Calculated properties

gaseous BH3(OH2), name: aquatrihydridoboron / B2GP-PLYP-D3(BJ)//ωB97X-D3(BJ) (remark: not checked against measurements; the ion is at best metastable; a dipole-bound anion wouldn't show in this basis) / adiabatic electron affinity (the anion is in loosely held pieces) -0.01 eV
gaseous RuH(PF3)3⁻, singlet, anion of: hydridotris(trifluorophosphine)ruthenium / ωB97X-D3(BJ) / zero-point energy 1.042 eV
gas-phase ion-pair formation e⁻ + MgH(NHMe) → MgH⁻ + NHMe⁺ (rearranged) + e⁻ / r²SCAN-D4//ωB97X-D3(BJ) (remark: not checked against measurements) / thermochemical threshold energy at 0 K 8.39 eV
intrinsic fault in the (111) stacking of a random fcc Al0.917Mg0.083 alloy, local composition same as the bulk alloy (unsegregated) / r2SCAN (remark: this method missed its lab check) / fault energy 157 mJ/m²
gas-phase dissociative ionization e⁻ + Hf(EtCp)(NMe2) → Hf(NMe2)⁺ + EtCp + 2 e⁻ / ωB97M-V//ωB97X-D3(BJ) (remark: not checked against measurements; spin-contaminated) / thermochemical threshold energy at 0 K 10.05 eV
hydroxylated m-HfO2(001) with 7.6 bridging OH groups per nm², reaction O-H* + Ti(OiPr)4 → O-Ti(OiPr)3* + iPrOH (first ligand exchange), in-plane supercell area 1.06 nm² / rev-vdW-DF2//r²SCAN+rVV10 (remark: not checked against measurements) / adsorption energy before reaction (negative if bound) -2.00 eV / reaction energy (from the separated reactants to the separated products) -1.59 eV / reaction energy (from the separated reactants to the separated products, at the best site found) -1.99 eV / reaction energy (from the separated reactants to the adsorbed products, before desorption) -2.15 eV / desorption energy of the gaseous product 0.55 eV
In-Ga-O in the amorphous phase (In:Ga at. ratio 1:2), O atom (bonded to 3 Ga; 3.76 Å from the defect) at interstitial H (charge -1; as a hydroxyl; nearest metals Ga at 2.4 Å, In at 2.5 Å, In at 2.8 Å, Ga at 2.9 Å and Ga at 3.0 Å) / LAK on r²SCAN geometries (remark: such values missed their lab check; a learned potential made the glass; it may ionize in a larger cell; metals trap two of the electrons, and in HSE06 such forms are almost never as stable as charge +1) / quadrupole coupling C_Q of ¹⁷O 4.07 MHz
the reaction CH3C(CH2)CH2* → CH3C(CH)CH2* + H* on N-terminated ε-TaN(10-11) / optB88-vdW//rev-vdW-DF2 (remark: not checked against measurements) / reaction energy (each species adsorbed separately) -0.70 eV